Computed values

compound & space group & functional & mass density [g cm⁻³] & energy relative to competing phases [meV atom⁻¹] & cohesive energy per atom [eV per atom] & N(E$_F$) [per eV per atom] \\
\hline
Al$_2$MnRh & I4/mmm & r2SCAN & 6.45 & 52 & 4.66 & 0.38 \\